DFT results

[r²SCAN] Mo4Co4GeSi3 (space group C2): density of states within about 0.4 eV of the Fermi energy = 0.651 states/eV per atom
[HSE06] RuAg2Zn5 (space group Fmmm) (remark: doubtful): density of states within about 0.4 eV of the Fermi energy = 0.273 states/eV per atom